When the In_Ge defect (next to 1 Ge and 3 Si) in C2Ge3Si7 [P3m1] (1 in 12) is calculated with r²SCAN, the substitution energy is 1.48 eV. When the Ba_K defect (site 2 of 3) in F3K3O3W [R3] (1 in 12) is calculated with r²SCAN+D3(BJ)-ATM, the substitution energy is -0.19 eV. When O substituting for N in Ti6CN2 [P42/mnm] (1 in 8) is calculated with r²SCAN, the substitution energy is -1.64 eV. We ran r²SCAN on the Zn_Li defect (6-fold site) in CoF6Li2Mg [R3] (1 in 8) and found that its substitution energy is 3.76 eV. We ran HSE on the Nb_Ti defect in Cu4RhTi [F-43m] (1 in 4) and found that its substitution energy is 0.16 eV. We ran HSE on the P_Se defect (next to 1 Ag and 3 Pt) in AgPt2Se4 [P2/m] (1 in 16) (remark: doubtful: it includes the strain energy of another functional's geometry) and found that its substitution energy is 0.78 eV. When the Co_Ni defect (14-fold site) in GeNi2 [P63/mmc] (1 in 24) is calculated with GGA-PBEsol, the substitution energy is 0.25 eV. We ran AM05 on the As_In defect in InPd3 [Pm-3m] (1 in 8) (remark: doubtful: it includes the strain energy of another functional's geometry) and found that its substitution energy is 0.65 eV.